Simulation summary

| compound | case | theory | remark | O 1s core-level shift with respect to the mean binding energy in the interior of a-HfO$_2$ without the defect [eV] |
|---|---|---|---|---|
| a-HfO$_2$/a-SiO$_2$ stack | O atom (bonded to 3 Hf at 1.99 to 2.24 Å; 3.6 Å from the defect's centre; 3.1 Å into the amorphous HfO2 from the interface) at interstitial O (charge +2; 5.4 Å into the amorphous HfO2 from the interface) in a stack | HSE06 ΔSCF | atoms' shifts narrowly missed their lab check; one small model of the interface; includes a wider rearrangement of the stack | -0.34 |